According to RPBE//rev-vdW-DF2, the dissociation of cyclo[CH2CH2CH2CHCHCH]* into chd* and H* on the W(110) surface (chd: 1,3-cyclohexadiene) (remark: not checked against measurements) has a ΔE_rxn (species adsorbed separately) of -0.39 eV.

According to LAK on r²SCAN geometries, an O atom (bonded to 4 In; 3.41 Å from the defect) at interstitial H (charge +1; as a hydroxyl; nearest metals In at 2.3 Å, In at 2.6 Å, Zn at 2.6 Å, In at 2.6 Å and In at 2.8 Å) in non-crystalline In–Ga–Zn oxide with [In]:[Ga]:[Zn] = 4:1:1 (remark: such values missed their lab check; a learned potential made the glass) has an oxygen-17 quadrupolar coupling C_Q of 2.03 MHz.

According to harmonic transition-state theory on optB88-vdW//rev-vdW-DF2, H atom transfer from adsorbed SiH3CH2CHCH2 to the Si-terminated CoSi2(111) surface, leaving SiH2CH2CHCH2* (remark: the same calculation in rev-vdW-DF2 missed its lab check on barriers) has a decadic logarithm of the forward rate coefficient in s⁻¹ at 200 °C of 6.7, a decadic logarithm of the forward rate coefficient in s⁻¹ at 300 °C of 7.6, a decadic logarithm of the forward rate coefficient in s⁻¹ at 400 °C of 8.2, a log₁₀(k_−1/s⁻¹), reverse step, per site with θ = 1 for each reacting adsorbate, T = 300 °C of 1.1 and a log10 of the reactive sticking probability at 300 °C of -5.5.

At the transition-state theory on RPBE with PBEsol's prefactor level, a single Co adatom on Ru(0001) with Sn in a quarter of its top layer (remark: not checked against measurements; the added element's arrangement is assumed) shows a jump rate per path along the easiest diffusion direction at 25 °C of 0.91 s⁻¹, a jump rate per path along the easiest diffusion direction at 100 °C of 300 s⁻¹, a jump rate per path along the easiest diffusion direction at 250 °C of 220000 s⁻¹ and a jump rate per path along the easiest diffusion direction at 400 °C of 8.4e+06 s⁻¹.

According to r2SCAN, an In atom (neighbours O at 2.12, 2.16, 2.21 and 2.24 Å; nearest metal Zn at 3.02 Å; 1.76 Å from the defect) with the most spin in its sphere at an O vacancy (charge +1; the missing O was bonded to 2 In and 2 Zn; nearest metals In at 1.8 Å, Zn at 2.3 Å, In at 2.6 Å, Zn at 3.2 Å and Zn at 3.3 Å) in indium zinc oxide (amorphous, 1 In per 3 Zn) (remark: not checked against measurements; a learned potential made the glass; it may ionize in a larger cell; this method's Ga and In couplings were 30 to 70% too small in two measured radicals; the isotropic part lacks core polarization; this form is never the stable one in HSE06) has an isotropic part of the ¹¹⁵In hyperfine tensor of 3999 MHz, a principal hyperfine parameter A_ii of ¹¹⁵In (smallest in magnitude) of 3914 MHz, a middle eigenvalue of the In-115 hyperfine matrix (ordered by magnitude) of 3918 MHz and a largest-magnitude principal value of the ¹¹⁵In hyperfine tensor of 4165 MHz.

At the ωB97X-D3(BJ) level, gaseous SiCl2(OEt)⁺ (singlet, cation of: dichloro(ethoxo)silicon) shows a Hirshfeld charge on Si of 0.69 e, a q_Hirshfeld per Cl atom of 0.11 e and a Hirshfeld charge of the OEt ligand of 0.10 e.

According to transition-state theory on r²SCAN+rVV10, the reaction N-H* + Hf(NMe2)4 → N-Hf(NMe2)3* + HNMe2 (Hf(NMe2)4 = tetrakis(dimethylamido)hafnium) at a full inhibitor layer of butanoic acid (bound by nPrCOOH + NH2* → C4H7O2* + NH3; 4.3 per nm²) on amorphous Si3N4 with 4.3 NH2 and 4.3 NH per nm² (1.16 nm² cell, gas at 10 Pa) (remark: not checked against measurements; from a constrained structure, not a true saddle; its edge-sharing tetrahedra may be unusually reactive; one patch of a glass that a learned potential made; the slab has a lower form; with estimated vibrations) has a log10(A / s⁻¹) for the reaction from the adsorbed state at 250 °C of 8.6 and a log10 k_fwd (k_fwd in s⁻¹, adsorbed reactant) at 250 °C of -37.1.

At the rev-vdW-DF2 level, PF3* on the Ni-terminated δ-Ni2Si(100) surface (axes b < a < c) (remark: this method missed its lab check) shows an E_ads (negative if bound) of -1.64 eV and an energy of formation from HF(g), PH3(g) and H2(g) of -3.04 eV.

According to HSE06 on r²SCAN geometries, a Zn atom (neighbours O at 1.95, 1.97, 1.97 and 2.21 Å; H at 1.83 Å; nearest metal Zn at 2.83 Å; 1.83 Å from the defect) at interstitial H (charge 0; as H on metal; nearest metals Zn at 1.8 Å, Zn at 1.8 Å, In at 2.9 Å, In at 3.0 Å and Zn at 3.2 Å) in indium zinc oxide (amorphous, 1 In per 1 Zn) (remark: a learned potential made the glass; the structure isn't a minimum in HSE06; the isotropic part lacks core polarization; this form is never the stable one in HSE06) has an isotropic HFCC of ⁶⁷Zn of -45.6 MHz, a principal ⁶⁷Zn HFCC (smallest in magnitude) of -31.2 MHz, a ⁶⁷Zn hyperfine tensor eigenvalue of second-largest magnitude of -49.6 MHz and a largest-magnitude principal value of the ⁶⁷Zn hyperfine tensor of -56.1 MHz.

At the rev-vdW-DF2 level, O substituting for one Pt atom at a depth of 4.0 Å in Si-terminated PtSi(011) (b < a < c setting, O relaxes off-site) (remark: this method missed its lab check on pure metals) shows an E_f(O_Pt) referenced to H2O(g) − H2(g) and solid Pt of 1.09 eV.

According to r²SCAN+rVV10//rev-vdW-DF2, the reaction Ti(cyclo[CCHCHCHCHCH])* → Ti* + cyclo[CCHCHCHCHCH]* on N/Ti-terminated TiN(100) (remark: this method puts whole depositions too far uphill) has a ΔE_rxn (species adsorbed separately) of 1.94 eV.

At the r2SCAN level, Pd on Ti's site in amorphous Ti42C17N41 (mean over sites) (remark: not checked against measurements; a learned potential made the glass; some hops end in hardly any well; some hops differ from the host atom's; sites were chosen for an easy hop of the host's atom) shows an activation energy of the vacancy hop relative to that of Ti itself (difference in barriers minus vacancy binding) of -0.85 eV.

According to harmonic transition-state theory on RPBE//rev-vdW-DF2, the reaction Rh(CH2CCH2)* → Rh* + CH2CCH2* on Si-terminated MnP-type RhSi(011) (axes b < a < c) (remark: a much lower path may exist) has a decadic logarithm of the forward rate coefficient in s⁻¹ at 200 °C of 1.1, a decadic logarithm of the forward rate coefficient in s⁻¹ at 300 °C of 3.3, a decadic logarithm of the forward rate coefficient in s⁻¹ at 400 °C of 4.8 and a log₁₀(k_−1/s⁻¹), reverse step, per site with θ = 1 for each reacting adsorbate, T = 300 °C of 7.5.

According to rev-vdW-DF2, chlorine transfer from adsorbed SiCl3 to the Si-terminated (10-11) surface of hexagonal MoSi2 to form adsorbed SiCl2 (remark: not checked against measurements) has a ΔE_rxn (species adsorbed separately) of -0.86 eV.

According to r²SCAN+rVV10, the added Hf atom (originally bonded to 6 F) carrying 2 hfac (the surface has 2 F fewer) on HfF4(100) with a single extra HfF4 formula unit (periodic surface cell, 1.52 nm² in area) has a Bader charge of the Hf atom of 2.85 e, a summed ligand Bader charge of -1.26 e, an outward displacement of the Hf atom of 0.34 angstrom, a smallest bond length linking the hafnium atom to the surface of 2.01 angstrom and a remaining back-bond count of the Hf atom to the surface of 3.

At the PBEsol level, carbon at the commensurate interface between Cu(111) and the Ta-terminated (0001) surface of trigonal Ta2N (one solute per 0.72 nm² of interface, lattice-matched at 13:9 surface cells with a 13.9° twist, mismatch strain of -1.2% and -1.2% taken up by Ta2N) (remark: not checked against measurements; an idealized interface, with no sites tried inside the Ta2N) shows a ΔE_seg for the lowest-energy segregation site, bulk Cu interstitial reference (negative = attractive) of -1.90 eV.